Simulation summary

DFT-r2SCAN gives AuSn (space group P63/mmc) (NiAs-type structure, in shear on (0001) along [1-100], other stresses relaxed) a volumetric strain at a shear strain of 14% of 1.3 % and a volumetric strain at a shear strain of 17.5% of 2.2 %. DFT-r2SCAN gives TaSi2 (space group P6_222, #180) (C40 structure, in shear on (0001) along [01-10], other stresses relaxed) a volumetric strain at a shear strain of 18.8% of 1.0 %, a volumetric strain at a shear strain of 19.2% of 1.1 %, a volumetric strain at a shear strain of 20.1% of 1.2 % and a volumetric strain at a shear strain of 21% of 1.4 %. DFT-r2SCAN predicts that an ordered alloy formed by replacing 1 out of every 16 Mo atoms with Cu in Mo (space group Im-3m, #229) (neutral Mo15Cu cell of symmetry Pm-3m, in tension along [100], other stresses relaxed) has a volumetric strain at a tensile strain of 12.5% of 4.4 %, a volumetric strain at a tensile strain of 13.8% of 4.4 % and a volumetric strain at a tensile strain of 15% of 4.4 %. DFT-r2SCAN gives CoSi (space group P2_13, #198) (B20 structure, in tension along [111], other stresses relaxed) a volumetric strain at a tensile strain of 1% of 0.5 %, a volumetric strain at a tensile strain of 2.5% of 1.2 %, a volumetric strain at a tensile strain of 5% of 2.4 %, a volumetric strain at a tensile strain of 7.5% of 3.6 %, a volumetric strain at a tensile strain of 10% of 4.8 % and a volumetric strain at a tensile strain of 12.5% of 5.9 %. DFT-r2SCAN gives Mo3Si (space group Pm-3n, #223) (Cr3Si-type structure, in shear on (011) along [100], other stresses relaxed) a volumetric strain at a shear strain of 21% of 1.7 % and a volumetric strain at a shear strain of 24.5% of 2.3 %. DFT-r2SCAN gives an ordered alloy formed by replacing 1 out of every 8 In atoms with Sn in InP (space group F-43m, #216) (neutral In7SnP8 cell of symmetry F-43m, in tension along [111], other stresses relaxed) a volumetric strain at a tensile strain of 1% of 0.3 %, a volumetric strain at a tensile strain of 2.5% of 0.9 %, a volumetric strain at a tensile strain of 5% of 2.1 %, a volumetric strain at a tensile strain of 7.5% of 3.5 %, a volumetric strain at a tensile strain of 10% of 4.9 % and a volumetric strain at a tensile strain of 12.5% of 6.6 %. DFT-r2SCAN predicts that GaP (space group F-43m) (in shear on (111) along [1-10], other stresses relaxed) has a volumetric strain at a shear strain of 1.4% of 0.0 %, a volumetric strain at a shear strain of 3.5% of 0.0 %, a volumetric strain at a shear strain of 7% of -0.1 %, a volumetric strain at a shear strain of 10.5% of -0.2 %, a volumetric strain at a shear strain of 14% of -0.3 % and a volumetric strain at a shear strain of 17.5% of -0.5 %. DFT-r2SCAN gives CuAl2 (space group I4/mcm, #140) (C16 structure, in tension along [110], other stresses relaxed) (remark: past the first instability in r2SCAN) a volumetric strain at a tensile strain of 5% of 2.2 %, a volumetric strain at a tensile strain of 7.5% of 3.5 %, a volumetric strain at a tensile strain of 10% of 5.0 % and a volumetric strain at a tensile strain of 12.5% of 6.4 %. DFT-r2SCAN predicts that TiAl (space group P4/mmm) (L10 structure, in hydrostatic tension) (remark: run without spin, though a magnetic state lies lower at the highest stress) has a relative volume change at 0.8% mean linear strain of 2.4 %, a relative volume change at 2% mean linear strain of 6.1 %, a relative volume change at 4% mean linear strain of 12.5 %, a relative volume change at 6% mean linear strain of 19.1 %, a relative volume change at 8% mean linear strain of 26.0 % and a relative volume change at 10% mean linear strain of 33.1 %. DFT-r2SCAN predicts that MgF2 (space group P4_2/mnm, #136) (rutile-type structure, in tension along [100], other stresses relaxed) has a volumetric strain at a tensile strain of 1% of 0.3 %, a volumetric strain at a tensile strain of 2.5% of 0.6 %, a volumetric strain at a tensile strain of 5% of 1.2 %, a volumetric strain at a tensile strain of 7.5% of 1.8 %, a volumetric strain at a tensile strain of 10% of 2.5 % and a volumetric strain at a tensile strain of 12.5% of 3.1 %. DFT-r2SCAN gives Pt2Si (space group I4/mmm, #139) (in tension along [100], other stresses relaxed) a volumetric strain at a tensile strain of 1% of 0.2 %, a volumetric strain at a tensile strain of 2.5% of 0.5 %, a volumetric strain at a tensile strain of 5% of 1.2 %, a volumetric strain at a tensile strain of 7.5% of 2.0 %, a volumetric strain at a tensile strain of 8.8% of 2.4 % and a volumetric strain at a tensile strain of 9.4% of 2.6 %. DFT-r2SCAN predicts that GaSb (space group F-43m, #216) (in tension along [100], other stresses relaxed) has a volumetric strain at a tensile strain of 15% of 7.8 %, a volumetric strain at a tensile strain of 17.5% of 9.3 %, a volumetric strain at a tensile strain of 20% of 11.0 %, a volumetric strain at a tensile strain of 22.5% of 12.2 %, a volumetric strain at a tensile strain of 25% of 13.4 % and a volumetric strain at a tensile strain of 27.5% of 14.6 %.